Task: estimate the CCSD(T)//ωB97X-D3(BJ) result for the gas-phase oxidative addition Rh(CH2CHCH2)(CO) + HF → RhH(CH2CHCH2)F(CO) (remark: the same calculation in ωB97M-V missed its lab check on activation energies; its basis overbinds saddles with such heavy atoms, so the barrier is probably too low).
Answer: enthalpic barrier at 298 K from infinitely separated reactants along the singlet reaction path 39.3 kJ/mol

Task: estimate the r2SCAN-D4//ωB97X-D3(BJ) (ωB97X-V for some structures) result for the silyl-transfer reaction MoOF4 + SiHCl3 → MoO(SiCl3)F3 + HF in the gas phase (remark: not checked against measurements).
Answer: enthalpic barrier at 298 K from infinitely separated reactants along the singlet reaction path 184.2 kJ/mol

Task: estimate the r2SCAN-D4//ωB97X-D3(BJ) result for the gas-phase reaction MoH2Cp2 + cyclo[NHSiH2NHSiH2] → MoH(cyclo[NSiH2NHSiH2])Cp2 + H2 (second reactant: a molecular model of a silazane ring of two Si; surface modeled: silicon nitride) (remark: not checked against measurements; a structure keeps a stray imaginary mode).
Answer: enthalpic barrier at 298 K from infinitely separated reactants along the singlet reaction path 212.2 kJ/mol

Task: estimate the PBE0-D3(BJ)//ωB97X-D3(BJ) result for the gas-phase protolysis TaH3Cp2 + HCl → TaH3CpCl + CpH (remark: the same calculation in ωB97M-V missed its lab check on activation energies).
Answer: enthalpic barrier at 298 K from infinitely separated reactants along the singlet reaction path 155.3 kJ/mol

Task: estimate the PBE0-D3(BJ)//ωB97X-D3(BJ) result for the abstraction reaction GeCl2 + SiCl3 → GeCl + SiCl4 in the gas phase (remark: the same calculation in ωB97M-V missed its lab check on activation energies).
Answer: activation enthalpy ΔH‡ at 298 K for the doublet pathway from isolated reactants -39.4 kJ/mol

Task: estimate the r2SCAN-D4//ωB97X-D3(BJ) result for the gas-phase protolysis RuOF4 + (CH3)2NNH2 → RuO(CH3N(CH3)NH)F3 + HF (remark: the same calculation in ωB97M-V missed its lab check on activation energies).
Answer: enthalpic barrier at 298 K from infinitely separated reactants along the singlet reaction path -108.5 kJ/mol

Task: estimate the r2SCAN-D4//ωB97X-D3(BJ) result for the gas-phase protolysis WH2Cp2 + HN(CH3)2 → WH(N(CH3)2)Cp2 + H2 (remark: the same calculation in ωB97M-V missed its lab check on activation energies).
Answer: enthalpic barrier at 298 K from infinitely separated reactants along the singlet reaction path 250.7 kJ/mol

Task: estimate the r2SCAN-D4//ωB97X-D3(BJ) result for the gas-phase proton-transfer reaction SiH2I2 + (CH3)2NNH2 → SiHI2NHN(CH3)2 + H2 (remark: the same calculation in ωB97M-V missed its lab check on activation energies).
Answer: enthalpic barrier at 298 K from infinitely separated reactants along the singlet reaction path 120.6 kJ/mol

Q: What does PBE0-D3(BJ)//ωB97X-D3(BJ) give for the gas-phase ligand exchange Pt(CH3)3Cp + GeH4 → PtH(CH3)2Cp + GeH3CH3 (remark: not checked against measurements; part of the path wasn't followed, so the barrier may be higher)?
A: The enthalpic barrier at 298 K from infinitely separated reactants along the singlet reaction path is 134.0 kJ/mol.

Q: What does r2SCAN-D4//ωB97X-D3(BJ) give for the vapor-phase conversion of Co(CO)3 into CoH(CH3O)(CO)3 via CH3OH oxidative addition (remark: the same calculation in ωB97M-V missed its lab check on activation energies)?
A: The activation enthalpy ΔH‡ at 298 K for the doublet pathway from isolated reactants is 63.2 kJ/mol.

Task: estimate the ωB97M-V//ωB97X-D3(BJ) result for the gas-phase oxygen transfer Rh(C2H4)2(acac) + N2O → RhO(C2H4)2(acac) + N2 (acac: acetylacetonate) (remark: this method missed its lab check on activation energies; a far lower saddle may exist).
Answer: 298 K activation enthalpy for the triplet channel measured from the separated-reactant asymptote 173.1 kJ/mol

Q: What does r2SCAN-D4//ωB97X-D3(BJ) give for the gas-phase silylation RuOF4 + SiHCl3 → RuO(SiCl3)F3 + HF (remark: not checked against measurements)?
A: The enthalpic barrier at 298 K from infinitely separated reactants along the singlet reaction path is 115.0 kJ/mol.

Task: estimate the ωB97M-V//ωB97X-D3(BJ) result for the gas-phase protolysis TaBr4F + HF → TaBr3F2 + HBr (remark: this method missed its lab check on activation energies).
Answer: enthalpic barrier at 298 K from infinitely separated reactants along the singlet reaction path -7.7 kJ/mol

Q: What does ωB97M-V//ωB97X-D3(BJ) give for the gas-phase protolysis MoH2(EtCp)2 + HCl → MoH2(EtCp)Cl + EtCpH (EtCpH: 1-ethylcyclopentadiene) (remark: this method missed its lab check on activation energies; the saddle lies below the separated products)?
A: The enthalpic barrier at 298 K from infinitely separated reactants along the singlet reaction path is 110.4 kJ/mol.

Q: What does CCSD(T)//ωB97X-D3(BJ) give for the gas-phase proton-transfer reaction MoOCl2I2 + HI → MoOClI3 + HCl (remark: the same calculation in ωB97M-V missed its lab check on activation energies; its basis overbinds saddles with such heavy atoms, so the barrier is probably too low)?
A: The enthalpic barrier at 298 K from infinitely separated reactants along the singlet reaction path is 26.8 kJ/mol.

Q: What does PW6B95-D3(BJ)//ωB97X-D3(BJ) give for the gas-phase proton-transfer reaction SiF(CH3)3 + HF → SiF2(CH3)2 + CH4 (remark: the same calculation in ωB97M-V missed its lab check on activation energies)?
A: The enthalpic barrier at 298 K from infinitely separated reactants along the singlet reaction path is 117.8 kJ/mol.

Task: estimate the CCSD(T)//ωB97X-D3(BJ) result for the metathesis reaction HfCl4 + GeH4 → HfHCl3 + GeH3Cl in the gas phase (remark: not checked against measurements; its basis overbinds saddles with such heavy atoms, so the barrier is probably too low).
Answer: enthalpic barrier at 298 K from infinitely separated reactants along the singlet reaction path 145.0 kJ/mol

Task: estimate the r2SCAN-D4//ωB97X-D3(BJ) result for the gas-phase reaction of Ir(Me-amd)(CO)2 with N2H4 by oxidative addition to form Ir(Me-amd)(NH2)2(CO)2 (Me-amd: N,N'-dimethylacetamidinate) (remark: the same calculation in ωB97M-V missed its lab check on activation energies; spin-contaminated).
Answer: enthalpic barrier at 298 K from infinitely separated reactants along the singlet reaction path 152.4 kJ/mol

Q: What does r2SCAN-D4//ωB97X-D3(BJ) give for the vapor-phase conversion of IrCl(CO)3 into IrH(CH3)Cl(CO)3 via CH4 oxidative addition (remark: the same calculation in ωB97M-V missed its lab check on activation energies)?
A: The enthalpic barrier at 298 K from infinitely separated reactants along the singlet reaction path is 136.8 kJ/mol.

Task: estimate the PBE0-D3(BJ)//ωB97X-D3(BJ) result for the metathesis reaction NbHF4 + SiH4 → NbH2F3 + SiH3F in the gas phase (remark: not checked against measurements).
Answer: enthalpic barrier at 298 K from infinitely separated reactants along the singlet reaction path 70.0 kJ/mol

Q: What does CCSD(T)//ωB97X-D3(BJ) give for the gas-phase insertion Si(CH3)3(N(CH3)2) + SiHCl → CH3N(CH3)Si(CH3)2SiHClCH3 (remark: the same calculation in ωB97M-V missed its lab check on activation energies)?
A: The enthalpic barrier at 298 K from infinitely separated reactants along the singlet reaction path is 54.0 kJ/mol.

Q: What does ωB97M-V//ωB97X-D3(BJ) give for SiH2Cl2(g) + SiH4(g) → 2 SiH3Cl(g) (remark: not checked against measurements)?
A: The enthalpic barrier at 298 K from infinitely separated reactants along the singlet reaction path is 174.5 kJ/mol.

Q: What does PW6B95-D3(BJ)//ωB97X-D3(BJ) give for the silyl-transfer reaction MoOCl3 + SiH2Cl2 → MoO(SiHCl2)Cl2 + HCl in the gas phase (remark: not checked against measurements)?
A: The activation enthalpy ΔH‡ at 298 K for the doublet pathway from isolated reactants is 105.4 kJ/mol.

Q: What does CCSD(T)//ωB97X-D3(BJ) give for the gas-phase abstraction SiF4 + GeH3 → SiF3 + GeH3F (remark: the same calculation in ωB97M-V missed its lab check on activation energies; its basis overbinds saddles with such heavy atoms, so the barrier is probably too low)?
A: The activation enthalpy ΔH‡ at 298 K for the doublet pathway from isolated reactants is 179.5 kJ/mol.

Q: What does PW6B95-D3(BJ)//ωB97X-D3(BJ) give for Rh(acac) + HBr → RhH(acac)Br (oxidative addition, gas phase) (acac: acetylacetonate) (remark: the same calculation in ωB97M-V missed its lab check on activation energies; a ground state's spin is unsure)?
A: The 298 K activation enthalpy for the triplet channel measured from the separated-reactant asymptote is -35.6 kJ/mol.

Q: What does PBE0-D3(BJ)//ωB97X-D3(BJ) give for the gas-phase proton-transfer reaction ZrCl3I + HI → ZrCl2I2 + HCl (remark: the same calculation in ωB97M-V missed its lab check on activation energies)?
A: The enthalpic barrier at 298 K from infinitely separated reactants along the singlet reaction path is 20.3 kJ/mol.

Q: What does PBE0-D3(BJ)//ωB97X-D3(BJ) give for the gas-phase abstraction Pt(CH3)3Cp + O → Pt(CH2)(CH3)2Cp + OH (remark: the same calculation in ωB97M-V missed its lab check on activation energies; the saddle lies below the separated products)?
A: The 298 K activation enthalpy for the triplet channel measured from the separated-reactant asymptote is -20.5 kJ/mol.

Q: What does r2SCAN-D4//ωB97X-D3(BJ) give for the gas-phase abstraction Si(OCH3)4 + OH → Si(OCH2)(OCH3)3 + H2O (remark: the same calculation in ωB97M-V missed its lab check on activation energies)?
A: The activation enthalpy ΔH‡ at 298 K for the doublet pathway from isolated reactants is -43.3 kJ/mol.

Task: estimate the PBE0-D3(BJ)//ωB97X-D3(BJ) (ωB97X-V for some structures) result for the metathesis reaction RuOF4 + Zn(C2H5)2 → RuO(C2H5)F3 + Zn(C2H5)F in the gas phase (remark: not checked against measurements; a lower saddle may exist).
Answer: enthalpic barrier at 298 K from infinitely separated reactants along the singlet reaction path -15.1 kJ/mol

Task: estimate the r2SCAN-D4//ωB97X-D3(BJ) result for the gas-phase abstraction by CH3 from Ni(dmap)2, giving Ni(CH3N(CH3)CHCH(CH3)O)(dmap) and CH4 (dmap: 1-dimethylamino-2-propoxide) (remark: the same calculation in ωB97M-V missed its lab check on activation energies).
Answer: activation enthalpy ΔH‡ at 298 K for the doublet pathway from isolated reactants 25.6 kJ/mol

Task: estimate the r2SCAN-D4//ωB97X-D3(BJ) result for the gas-phase proton-transfer reaction SiF4 + (CH3)3CNH2 → SiF3NHC(CH3)3 + HF (remark: the same calculation in ωB97M-V missed its lab check on activation energies).
Answer: enthalpic barrier at 298 K from infinitely separated reactants along the singlet reaction path 79.1 kJ/mol

Q: What does r2SCAN-D4//ωB97X-D3(BJ) give for the gas-phase ligand exchange Rh(C2H4)2(acac) + SiH2Cl2 → Rh(C2H4)2Cl + SiH2ClOC(CH3)(CHC(CH3)(O)) (acac: acetylacetonate) (remark: not checked against measurements; the saddle lies below the separated products)?
A: The enthalpic barrier at 298 K from infinitely separated reactants along the singlet reaction path is 60.0 kJ/mol.